Calculated properties

r2SCAN + one-dimensional multiphonon theory with HSE06 coupling run on monoclinic hafnium oxide (P2₁/c), V_O-W_Hf complex, O site, CN = 3 (Hf), d_avg = 2.08 Å, M = 2 μB (q = -2), 1 μB (q = -3) (remark: the spin is unsure; other routes probably dominate; such values missed their lab check badly, and real capture can be far faster) finished: electron capture cross section by direct multiphonon emission at 300 K for the defect in charge state -2 = 4.3e-21 cm²
DFT-r2SCAN run on indium zinc oxide (amorphous, 1 In per 2 Zn), In atom (bonded to 6 O; 3.56 Å from the defect) at an O vacancy (charge +2; the missing O was bonded to 4 Zn; nearest metals Zn at 2.0 Å, Zn at 2.1 Å, Zn at 2.3 Å, Zn at 2.5 Å and Zn at 3.5 Å) (remark: not checked against measurements; a learned potential made the glass; includes a lasting rearrangement of the glass; without the cell's charged background, about 0.2 eV higher per unit of positive charge; with the core hole its sign may differ) finished: initial-state ΔBE(In 1s) vs. the In mean in the defect-free film = -0.02 eV, initial-state contribution to the In 1s binding energy shift, referenced to the same atom with no defect present = -0.07 eV
PBEsol on HSE06 geometries run on monoclinic zirconia (P2₁/c), Fᵢ-Ge_Zr complex, charge 0, spin 1/2, about C1 symmetry, nucleus: Zr with 7 O at 2.08 to 2.36 Å and 1 F at 2.15 Å, 2.21 Å from the atom with the most spin (remark: a lower, rearranged state exists; the sign means little, as η is near 1) finished: e²qQ/h (⁹¹Zr) = -27.2 MHz
r2SCAN molecular dynamics run on Mo(110), with half a layer of O in threefold hollows (2×1), one impact of a neutral 50 eV Ar atom, incident along the normal, on a line that passes 0.72 Å from O 1.1 Å above the top and 0.97 Å from Mo 0.1 Å below the top, slab at 0 K, depths below the host's highest atom, negative above it (remark: one trajectory, not a mean) finished: projectile depth position (t = 0.8 fs) = -4.34 Å, projectile depth position (t = 5 fs) = -3.69 Å, projectile depth position (t = 9.2 fs) = -3.04 Å, projectile depth position (t = 13.6 fs) = -2.39 Å, projectile depth position (t = 18.5 fs) = -1.76 Å, projectile depth position (t = 26 fs) = -1.14 Å
r2SCAN+rVV10//rev-vdW-DF2 run on atomic Cl adsorbed on Ni-terminated δ-Ni₂Si(100) (axes b < a < c) precovered with 9.6 O per nm², supercell area of 1.05 nm² (remark: the same calculation in rev-vdW-DF2 missed its lab check on clean surfaces; the surface itself rearranges; may include the slab's own magnetism; the layer rearranges into a lower form than its reference; may include a further rebuilding of the surface) finished: adsorption energy E_ads (negative = bound) = -4.25 eV, adsorption energy relative to that on the clean surface (positive = destabilized) = -0.57 eV
r2SCAN with HSE06 band edges run on ZnMgO₂ (Pmc2₁), Mn_Zn center, ordered alloy (remark: this method missed its lab check) finished: maximum stable charge state = 2 e, lowest stable net charge = 0.00 e
DFT-r2SCAN run on wurtzite gallium nitride, Fᵢ-Ge_Ga complex, charge 0, Cs symmetry, local vibrational mode: the 4th highest of 8 found about its light atoms, mostly of atoms other than the defect's F, in a phonon gap (remark: further local modes may be missing) finished: KE(N)/KE(mode) for N at 2.39 Å from defect F (higher ratio of 2 such atoms) = 0.32, fractional contribution to the mode's kinetic energy from the smaller contributor of 2 nitrogen atoms 2.39 Å from the defect's fluorine = 0.29, fraction of the mode's kinetic energy on a Ge atom 1.95 Å from the defect's F atom = 0.05, mode kinetic energy fraction on N at 2.30 Å from the defect's F = 0.04, fraction of the mode's kinetic energy localized on the defect's F atom = 0.03, mode kinetic energy fraction on N at 2.31 Å from the defect's F = 0.03
ωB97X-D3(BJ) run on reactant complex of the gas-phase protolysis Sc(N(CH3)2)3 + HI → Sc(N(CH3)2)2I + HN(CH3)2, spin-zero state finished: entropy with respect to the infinitely separated reactants (298 K, 1 bar) = -130.4 J/(mol K), Hirshfeld group charge Q of the atoms originating from the first reactant = -0.22 e
r2SCAN+rVV10 run on Cu(100) clean surface, reaction WCl5 → WCl4* + Cl* (dissociative adsorption), 1.01 nm² supercell finished: transition-state interatomic distance of the W–Cl bond broken in the reaction = 3.29 Å, νi(TS), lower bound = 53 cm^-1
RPBE on r2SCAN+rVV10 geometries run on a shorted capacitor of polar (Pca21) ZrO2 (111) between Ru(0001) electrodes, 6 cation planes thick, hcp Ru strained to fit the film, abrupt single-domain model, polarization counted from cubic fluorite, with 1/2 N added for each outermost cation at its top interface, polarized away from the top interface (remark: not checked against measurements) finished: out-of-plane electric field Ez inside the film (negative if antiparallel to P) = -0.2 MV/cm
DFT-r2SCAN run on diamond cubic silicon, Pt_Si-Al_Si complex, ground-state configuration in each charge state finished: charge-state +1 relaxation volume, Fermi level pinned to the valence band edge = 3.6 Å³, relaxation volume in charge state +1 with the Fermi level at the conduction band minimum = 0.8 Å³, strain derivative of the defect formation energy, dE_f/dε, for biaxial tension in the (001) plane, q = +1, EF at the VBM = -28 meV/%, strain derivative of the defect formation energy for uniaxial stress along [110] (tensile strain positive), charge state +1, EF at the VBM, minimum over defect orientations = -21 meV/%, formation energy change per unit tensile strain under [110] uniaxial stress, highest value over orientations, q = +1, EF at the valence band maximum = -5 meV/%
r2SCAN+rVV10 run on initially unpassivated gold (100) surface with fluorine adsorbed to an areal density of 5.9 atoms/nm², 1.34 nm² supercell (remark: from a provisional projection) finished: initial-state average ICOHP of the back bonds to Au left unbroken, for surface Au that gains 1 added F neighbours = -0.71 eV, ICOHP_avg,after of retained Au–Au back bonds for surface Au coordinated by 1 added F = -0.67 eV
DD-RSH-CAM run on zinc-blende cadmium telluride (F4̄3m), Clᵢ center (remark: a lower state may be missing; spin-orbit coupling matters here, and is left out; this method missed its lab check) finished: ε(+1/−1) − Ev = 0.80 eV, Ec − ε(+1/−1) = 1.16 eV
DFT-r2SCAN run on amorphous phase of In-Ga-Zn-O with 1:1:4 cation stoichiometry, O atom (bonded to 1 In and 3 Zn; 3.20 Å from the defect) at an O vacancy (charge 0; the missing O was bonded to 4 Zn; nearest metals Zn at 1.6 Å, Zn at 1.7 Å, Zn at 1.8 Å, Zn at 1.8 Å and Ga at 3.5 Å) (remark: not checked against measurements; a learned potential made the glass; with the core hole its sign may differ) finished: initial-state ΔBE(O 1s) vs. the O mean in the defect-free film = -0.07 eV, initial-state contribution to the O 1s binding energy shift, referenced to the same atom with no defect present = 0.04 eV
DFT-r2SCAN run on amorphous Ga-Zn oxide (Ga:Zn = 1:1), O atom (bonded to 2 Ga and 1 Zn at 1.83 to 1.97 Å), defect-free, quenched sample 5 (remark: such values missed their lab check; a learned potential made the glass) finished: ¹⁷O quadrupole coupling C_Q (eQV_zz/h) = 5.30 MHz, quadrupole asymmetry parameter η = 0.62
ωB97X-D3(BJ) run on gas-phase protolysis TaH3Cp2 + HCl → TaH2Cp2Cl + H2 finished: Ta-Cl distance (new bond, first product) = 2.49 Å, Mayer bond order of the new Ta-Cl bond in the first product = 0.84, partial atomic charge (Hirshfeld) on Ta in product 1 = 0.35 e, H–H bond distance (new bond, second product) = 0.76 Å, H–H Mayer bond order (newly formed bond, second product) = 1.00
DFT-r2SCAN run on amorphous In-Ga oxide (In:Ga = 1:1), Ga atom (bonded to 5 O; 2.69 Å from the defect) at interstitial H (charge +1; as a hydroxyl; nearest metals In at 2.5 Å, Ga at 2.7 Å, In at 2.7 Å, In at 2.8 Å and Ga at 2.9 Å) (remark: not checked against measurements; a learned potential made the glass; without the cell's charged background, about 0.2 eV higher per unit of positive charge; with the core hole its sign may differ) finished: initial-state ΔBE(Ga 1s) vs. the Ga mean in the defect-free film = 0.18 eV, initial-state contribution to the Ga 1s binding energy shift, referenced to the same atom with no defect present = 0.31 eV
DFT-HSE06 run on O-vacancy defect close to the Al₂O₃-on-InAs(001) interface (InAs termination: In), 1.8 Å into the amorphous Al2O3 from interface 2, the lower cation-terminated (001) face of InAs against Al2O3, at a site bonded to 3 Al, Fermi level at the VBM of InAs, against O2 molecules (remark: one site in one model; not checked against measurements) finished: E_f (q = 0) = 5.91 eV
r2SCAN ΔSCF run on 2H-WS2 (P63/mmc), Mo on W's site next to interstitial H, 2H polytype, at the measured lattice, charge +1, atom: S with 2 W at 2.39 to 2.40 Å and 1 Mo at 2.40 Å, 2.4 Å from the defect (remark: such values missed their lab check, which had only other elements) finished: S 2p core-level shift relative to the perfect crystal = 0.45 eV, initial-state contribution to the S 2p core-level shift relative to the perfect crystal = 0.50 eV, screening contribution to the S 2p binding-energy shift with respect to the pristine crystal = -0.05 eV
DFT-r2SCAN run on wurtzite beryllium oxide (P6₃mc), Agᵢ center (remark: the spin is unsure; a lower state may be missing) finished: no. of unpaired electrons for defect charge +3 = 0.0, no. of unpaired electrons for defect charge +2 = 1, no. of unpaired electrons for defect charge +1 = 0.0, μ_Ag in the PAW sphere at defect charge state q = +2 = 0.43 μB
rev-vdW-DF2 run on the reaction Si2Cl6* → 2 SiCl3* on Si-terminated tetragonal MoSi2(112) precovered with 16.9 Si per nm², 1.24 nm² cell (remark: this method missed its lab check on clean surfaces' barriers; the layer has a lower arrangement that the search missed; the surface itself rearranges; counts from the reactant's rearranged layer; a lower path, on which other bonds change too, may exist; the clean surface's value is doubtful; DFT didn't follow the whole path) finished: transition-state energy relative to that on the clean surface, both referenced to the gas phase = 0.16 eV
r2SCAN molecular dynamics run on rearranged form of bare β-Ga2O3(010), recoil ejection of Ga from the surface, kick 50° from the outward normal at a random open azimuth to the Ga atom, which has 4 Ga-O bonds to the surface and lies 0.29 Å below the highest atom, 1.37 nm² cell at 0 K, one trajectory after a recoil of 20.55 eV finished: atomic-sphere magnetic moment of the Ga at t = 11.1 fs = 0.00 μB, atomic-sphere magnetic moment of the Ga at t = 23.45 fs = 0.28 μB, atomic-sphere magnetic moment of the Ga at t = 35.25 fs = 0.00 μB, atomic-sphere magnetic moment of the Ga at t = 49.18 fs = 0.01 μB, atomic-sphere magnetic moment of the Ga at t = 65.44 fs = 0.00 μB, atomic-sphere magnetic moment of the Ga at t = 80.62 fs = 0.00 μB
r2SCAN with HSE06 band edges run on YAG (YAG), Pb_Al center, lattice site of multiplicity 16 and Wyckoff letter a, bonded to 6 O, bond lengths averaging 1.92 Å (remark: this method missed its lab check on levels) finished: zero-phonon line (ZPL) for hole capture at q = -1 = 3.64 eV, Franck-Condon shift dFC for capture of a hole by a center of charge -1 = 1.17 eV, mean phonon energy of the q → q + 1 hole-capture transition with q = -1 = 64 meV, lower bound on the Huang–Rhys factor S for hole capture in charge state -1 = 18.4, crossing-point barrier for nonradiative multiphonon hole capture by the center in charge state -1 = 1.30 eV, emission FWHM at 300 K for hole capture in charge state -1 = 0.70 eV
optB86b-vdW on r2SCAN geometries run on ZrSi2 (Cmcm), Be on Zr's site, rich limits set by the pure elements or spontaneous vacancies, ignoring other compounds (remark: not checked against measurements) finished: solution energy of Be under Zr-rich conditions, relative to bulk Be = 4.16 eV, solution energy of Be under Si-rich conditions, relative to bulk Be = 2.15 eV
ωB97X-D3(BJ) run on the gas-phase oxidative addition Rh(CH2CHCH2)(CO)2 + SiH4 → RhH(CH2CHCH2)(SiH3)(CO)2 finished: ΔS_rxn at 298 K and 1 bar = -141.7 J/(mol K), ΔZPVE from reactants to products = 9.1 kJ mol⁻¹
DFT-HSE06 run on rhombohedral lanthanum aluminate, Ca_La center, spin magnetic moments of 2 and 1 μB in charge states +1 and 0, respectively (remark: such values missed their lab check) finished: E_rel (q = 0, from the q = +1 geometry) = 1.03 eV
harmonic transition-state theory on rev-vdW-DF2 run on elementary step Ti(CH₃)Cl₃(ads) + H(ads) → TiCl₃(ads) + CH₄(ads) on C54-TiSi₂(131) (Si/Ti termination, axes a < b < c) (remark: this method missed its lab check on barriers) finished: log10 of the forward rate constant in s⁻¹ at 200 °C, per site at unit coverages = 4.8, log10 of the forward rate constant in s⁻¹ at 300 °C, per site at unit coverages = 6.3, log10 of the forward rate constant in s⁻¹ at 400 °C, per site at unit coverages = 7.4, base-10 logarithm of the per-site reverse rate constant in s⁻¹ at 300 °C and unit coverages = -5.1
HSE06 on r2SCAN geometries run on amorphous phase of In-Ga-Zn-O with 2:1:1 cation stoichiometry, In atom (bonded to 6 O; 3.78 Å from the defect) at an O vacancy with one H 2.9 Å away (charge -1; as H on metal; the missing O was bonded to 2 In, 1 Ga and 1 Zn; the metals nearest to the vacant site are Ga at 1.6 Å, In at 1.9 Å, Zn at 2.3 Å, In at 2.3 Å and Zn at 3.0 Å) (remark: such values missed their lab check, which had only other elements; a learned potential made the glass; it may ionize in a larger cell; metals trap two of the electrons, and in HSE06 such forms are almost never as stable as charge +1) finished: ¹¹⁵In NQCC (C_Q) = -234 MHz
RPBE//rev-vdW-DF2 run on H adsorbed as a single atom on θ-CuAl₂(001), Al-terminated, precovered with 8.2 N per square nanometre, supercell area of 1.46 nm² (remark: the same calculation in rev-vdW-DF2 missed its lab check on clean surfaces; the surface itself rearranges; the layer rearranges into a lower form than its reference; the search may have missed a lower arrangement of the layer; may include a further rebuilding of the surface) finished: ΔE_form, H₂(g) reference = -0.04 eV, adsorption energy relative to that on the clean surface (positive = destabilized) = -0.01 eV
DD-PBE0 on HSE06 geometries run on zinc-blende gallium phosphide (F4̄3m), Au_Ga center, charge +1, spin 3/2, about Td symmetry, nucleus: P with 3 Ga at 2.36 to 2.37 Å and 1 Au at 2.42 Å, 2.42 Å from the atom with the most spin, mean of 4 alike (remark: the ground state is unsure) finished: spin-up minus spin-down electron count in the atom's Voronoi cell = 0.310 electrons
optB88-vdW//rev-vdW-DF2 run on splitting of chemisorbed CH₃C(CH₃)NH into adsorbed CH₃C(CH₃)N and a hydrogen adatom on Al-terminated NiAl(100) (remark: not checked against measurements) finished: ΔEr (each adsorbed species calculated separately) = -0.20 eV
r2SCAN+rVV10 on rescaled PBEsol geometries run on W (Im-3m), step along [010] on the (100) surface, unreconstructed, one layer high, from the vicinal (301) surface with terraces 4.7 Å wide (remark: this method missed its lab check; not converged with the slab's thickness or the k-mesh; the unreconstructed terrace may be unstable against steps) finished: formation energy per step-edge period = -75 meV, step energy per unit length = -23.7 meV/Å